trigonal ordered Cd0.75Hg0.25S0.25Te0.75 [P3m1, no. 156]
functional: SOGGA11
C13: 18.29 GPa
C33: 48.35 GPa
C44: 10.95 GPa
Poisson's ratio (Hill): 0.316
longitudinal sound velocity v_l (polycrystalline): 2.890 km s⁻¹
S-wave velocity of the polycrystalline material: 1.500 km s⁻¹

tetragonal BeCu2GeTe4 [I-4, no. 82]
functional: PBEsol+D3(BJ)
theoretical band gap: 0.00 eV

cubic sodium zinc antimonide (NaZnSb) [F-43m, no. 216]
functional: CAM-B3LYP
theoretical band gap: 3.02 eV

tetragonal ordered Sr0.5Ca0.5O [P-4m2, no. 115]
functional: r²SCAN
maximum phonon frequency at Γ (simulation cell): 441.7 cm⁻¹
mixing energy relative to CaO and SrO in the F-43m structure: 13.62 meV/atom

triclinic cobalt rhodium indium oxide (CoRhIn2O8) [P-1, no. 2]
functional: r²SCAN
density: 6.465 g/cc
mean nearest-neighbour (NN) spacing: 1.909 Å
unit-cell parameter a: 4.736 Å
lattice parameter b: 5.379 Å
unit-cell parameter c: 5.530 Å
average nearest-neighbor distance around Rh (CN = 6): 1.947 Å

orthorhombic ordered Ta0.5Nb1.5Sn [Amm2, no. 38]
functional: SCAN+rVV10
atomic volume: 18.8 Å^3/atom

rhombohedral Al4BN5 [R3m, no. 160]
functional: GGA-PBEsol
atomic volume: 9.6 Å^3/atom

Ge2SSe3 [Cm], -2.4% biaxial strain in the (001) plane
functional: rVV10
strain energy per atom: 6.608 meV/atom
avg. in-plane stress (+ = tension): -1.600 GPa

L1₁-ordered PtCu
functional: LDA
electronic DOS in a window of about ±0.2 eV centered on the Fermi energy: 0.406 states/eV per atom
Fermi velocity averaged over the Fermi surface: 7.667 10⁵ m/s

monoclinic W-Cu compound W7Cu [C2/m, no. 12]
functional: EAM (force field)
lowest zone-center optical phonon frequency (negative if imaginary): 113.3 cm⁻¹

orthorhombic Ag2CdGeS2Te2 [Fmm2, no. 42]
functional: PBEsol+D3(BJ)
electronic DOS in a window of about ±0.2 eV centered on the Fermi energy: 0.076 states/eV per atom

ScBiO3 [C2/m]
functional: r²SCAN
one-third of the trace of the high-frequency dielectric tensor: 5.213
direction-averaged n(0): 2.283